Simulation summary

According to r2SCAN meta-GGA, MnCoBe4 (space group F-43m) has a compression modulus of 150 GPa.